DFT results

Crystal & Symmetry & Method & Remark & Energy of mixing from PbS and PbTe in the Fm-3m structure [meV/atom] \\
\hline
Pb4TeS3 & Pm-3m & LDA & doubtful: the cell and its end members may not have kept one structure & 76.58 \\
ordered PbTe0.5S0.5 & P4/mmm & PET-MAD-S 1.6 (machine-learned potential) & doubtful: the cell and its end members may not have kept one structure & 91.01 \\